First-principles data

compound & space group & case & theory & remark & surface energy [J/m²] \\
\hline
Pd2NpGe2(100) surface & I4/mmm & 4.1 Å thick & mBEEF & doubtful: it includes the strain energy of another functional's geometry & 1.21 \\
MgSrH4(010) surface & Cmc2_1 & 19.9 Å thick & PBEsol+D3(BJ) & doubtful: it includes the strain energy of another functional's geometry & 0.63 \\